Computed values

## defect complex of Sn_In and F near the interface of amorphous HfO2 on amorphous In2O3, 6.6 Å into the amorphous In2O3 from interface 1
r2SCAN results
remark: one site in one model; one charge is only metastable; the glass itself may hold the carrier; the passivant doesn't stay bonded at the defect; includes a wider rearrangement of the stack; involves a charge at which the stack's own anions bond to each other; the same calculation in HSE06 missed its lab check
+2/+1 trap level above the valence band edge of amorphous In2O3: 1.59 eV